Calculated properties

zircon-type HfO₄Si
functional: MACE-MPA-0 (machine-learned potential)
formation energy: -3.37 eV/atom
measured: formation enthalpy = -2050.6 kJ/mol (hafnon (zircon structure), 298 K, drop solution calorimetry)

tetragonal Fe₃NiPt₂ (P4/mmm, no. 123)
functional: HSE06
remark: doubtful: it includes the strain energy of another functional's geometry
formation energy: -0.36 eV/atom

tetragonal Ru₂Si₃ (P-4c2, no. 116)
functional: PBEsol
formation energy: -0.67 eV/atom

rhombohedral ordered Rb₀.₅Na₀.₅HgBr₃ (R-3, no. 148)
functional: PBEsol
formation energy: -1.07 eV/atom

cubic ordered Ta₀.₇₅Nb₀.₂₅C (Pm-3m, no. 221)
functional: PET-OMAD-S (machine-learned potential)
formation energy: -0.68 eV/atom

tetragonal Br₂HK (I4/mcm, no. 140)
functional: HSE06
formation energy: -1.13 eV/atom

monoclinic C₂Sc₂V (C2/c, no. 15)
functional: PET-MAD-S 1.6 (machine-learned potential)
formation energy: -0.71 eV/atom

trigonal Br₃FrRb₂ (P-3m1, no. 164)
functional: PBEsol
formation energy: -1.84 eV/atom

YNbSe4 (I41/a)
functional: vdW-DF
formation energy: -1.12 eV/atom

tetragonal CrIr₂Rh (I-4m2, no. 119)
functional: r2SCAN
formation energy: -0.14 eV/atom

Nb2WSi4Ge2 (C2)
functional: r2SCAN
formation energy: -0.32 eV/atom

hexagonal ScZn₆Zr₂ (P6/mmm, no. 191)
functional: PBEsol
formation energy: -0.34 eV/atom

orthorhombic Rh₃V₂ (Immm, no. 71)
functional: r2SCAN
formation energy: -0.38 eV/atom

orthorhombic C₄N₄NbTa₆W (Fmm2, no. 42)
functional: HSE06
remark: doubtful: it includes the strain energy of another functional's geometry
formation energy: -0.75 eV/atom

BaPt2CuGa4 (R-3m)
functional: r2SCAN-L
remark: doubtful: it includes the strain energy of another functional's geometry
formation energy: -0.52 eV/atom

Fe4CoGa (P4/mmm)
functional: N12
remark: doubtful: it includes the strain energy of another functional's geometry
formation energy: -0.07 eV/atom